First-principles data

Crystal & Symmetry & Functional & Result \\
\hline
GeNb₂O₅ & P1̄ & r²SCAN & mass per unit volume 6.02 g/cc; energy above the convex hull of competing phases 284 meV/atom; E_coh 6.11 eV atom⁻¹ \\
Li₂SiTeO₆ & R3 & r²SCAN & mass per unit volume 4.48 g/cc; energy above the convex hull of competing phases 36 meV/atom; E_coh 4.76 eV atom⁻¹ \\
NiAs-type NiBi & - & r2SCAN+rVV10 & mass per unit volume 11.73 g/cc; E_coh 3.73 eV atom⁻¹; density of states at the Fermi level 0.615 per eV per atom \\
titanium oxide Ti₃O₂ & I4/mmm & r2SCAN+U & mass per unit volume 5.14 g/cc \\